Computed values

compound & symmetry & method & remark & result \\
\hline
Bi$_5$HfY$_3$ & P6$_3$/mcm & r2SCAN+rVV10 & - & DOS at the Fermi level 0.38 per eV per atom \\
Ag4ZnIn7 & P-3m1 & r²SCAN & - & distance between the nearest zinc and indium atoms 2.88 angstrom; distance between the nearest silver and indium atoms 2.92 angstrom \\
kingite (Al$_3$(PO$_4$)$_2$F$_3$·7H$_2$O) & - & r2SCAN+rVV10 & - & CBM effective mass 0.56 m_e \\
BC$_2$Ti$_4$ & Cmcm & r²SCAN & - & E$_f$ -0.81 eV/atom \\
Sn6SbAs2Te3 & C2/m & r2SCAN+rVV10 & - & real relative permittivity (n² − k²) at 633 nm -21; imaginary permittivity ε″ at 633 nm 35 \\
orthorhombic Cu$_2$GeSe$_3$ & Imm2 & r²SCAN & - & solar absorptivity of the opaque material 68 %; daylight transmission at 10 nm thickness 54 %; hyperbolic bandwidth 0.00 eV; ⟨ε$_2$^inter⟩ (800–2500 nm) 9.1 \\
Ba$_2$NiO$_6$Pu & Fm$\bar{3}$m & r2SCAN+U & - & distance between the nearest nickel and oxygen atoms 2.07 angstrom; distance between the nearest plutonium and oxygen atoms 2.07 angstrom; distance between the nearest barium and oxygen atoms 2.93 angstrom \\
Li$_2$NpPb$_3$Se$_6$ & C2/m & r2SCAN+rVV10 & - & energy above hull (E$_{hull}$) 17 meV per atom; cohesive energy 3.89 eV/atom; crystal density 7.20 g/cm³; spin-orbit-corrected formation energy per atom -1.023 eV/atom \\
InRh$_5$Si$_2$Y$_2$ & P4/mbm & r²SCAN & - & calculated bandgap 0.00 eV \\
Ba$_6$Bi$_2$Ir & P2$_1$/c & r2SCAN+rVV10 & - & total spin moment M$_{spin}$ with spin–orbit coupling (SOC) 0.94 μB per formula unit \\
In$_4$Pt & P4/mmm & r²SCAN & metallic, and in good metals electrons carry most of the heat & Pugh's ductility index (B/G) 3.81; longitudinal sound velocity 3.23 km s⁻¹; v$_t$ 1.42 km s⁻¹; average sound speed v$_{avg}$ 1.61 km s⁻¹; Debye characteristic temperature 164 K; amorphous limit of the lattice thermal conductivity 0.40 W/m·K \\
Dy$_4$S$_4$Te$_3$ & C2/m & r2SCAN+rVV10 & - & elastic stiffness constant C$_{46}$ 12.3 GPa \\
LiCoRhF6 & P42nm & HSE & - & calculated bandgap 3.96 eV \\
GaPd$_4$Sr$_2$Zn$_3$ & P$\bar{4}$m2 & r²SCAN & - & real relative permittivity (n² − k²) at 633 nm -12; imaginary permittivity ε″ at 633 nm 13 \\
NiO$_8$Re$_2$ & C2/m & r2SCAN+U+rVV10 & - & in-plane effective mass of holes 3.0 m_e; hole DOS mass m$_{dh}$ 1.8 m_e; N$_v$ at room temperature 6.1e+19 per cm³; spacing between the uppermost valence band and the next one of like spin 0.29 eV; energy separation between the spin-up and spin-down valence-band maxima 0.17 eV \\
Y5Sc4Pt4 & I4/m & r²SCAN & - & DOS at the Fermi level 1.00 per eV per atom \\